At the PBE level, ZrNbF₆ (space group Fm-3m) shows an average volume per atom of 18.8 Å^3/atom.
At the RPBE level, CaNi3O6 (space group C2/m) (compare: mixture) shows a volume calculated with the RPBE functional of 12.30 Å^3/atom, an E_form (GGA-RPBE) of -1.104 eV/atom and a maximum local magnetic moment (RPBE) of 0.86 μB.
According to r²SCAN, HfCoSn (space group P-62m) (without spin polarization) has a shear modulus of 76 GPa and an elastic modulus of 196 GPa.
At the r²SCAN level, Li₄Al₅O₈ (space group R3m) shows a ρ_calc of 3.22 g/cm3, a signed distance to the hull of all other phases (positive above) of 70 meV/atom, a cohesive energy of 5.49 eV/atom and a DOS at the Fermi level of 0.05 per eV per atom.